Computed values

orthorhombic LaZr2 (Cmcm, #63); r²SCAN; electric field gradient V_zz at La -16.5 ×10²¹ V/m²; La-site field-gradient asymmetry parameter 0.05; La quadrupolar coupling magnitude 82.1 MHz; position of the highest-frequency peak in the lanthanum NQR spectrum 17.6 MHz
triclinic Bi2O3 (P1, #1); r²SCAN; formation energy per atom -1.23 eV atom⁻¹; vs expt.: Bi2O3 (P21/c): formation enthalpy -573.9 kJ/mol
orthorhombic Y6Co2Bi (Immm, #71); r²SCAN; electronic density of states N(E_F) with SO coupling 0.55 per eV per atom
tetragonal Ba2CrWO6 (I4/mmm, #139); r2SCAN+U; bulk/shear modulus ratio 1.82; speed of longitudinal sound waves 5.49 km s⁻¹; speed of sound (transverse waves) 3.09 km s⁻¹; mean acoustic wave velocity 3.44 km s⁻¹; Debye temperature 427 K; lower limit of lattice thermal conductivity 1.1 W/m-K
monoclinic La2Ni2Ge (C2/c, #15); r²SCAN; occupation n_4s per Ge atom 1.4; E_F-referenced center of mass of the occupied Ge 4s partial DOS -8.80 eV; occupation n_4p per Ge atom 3.0; E_F-referenced center of mass of the occupied Ge 4p partial DOS -2.70 eV
tetragonal Na2CaV4O12 (P4/nbm, #125); r²SCAN; C11 93.2 GPa; C12 33.4 GPa; C13 30.4 GPa; C33 73.2 GPa; C44 32.7 GPa; C66 30.5 GPa
hexagonal Sc3NiPt2In3 (P-62m, #189); r²SCAN; resistivity–mean free path product along the worst axis 20.9 ×10⁻¹⁶ Ω m²
trigonal Rb6HgO2 (P-31m, #162); r2SCAN+rVV10; g(E_F) 0.43 per eV per atom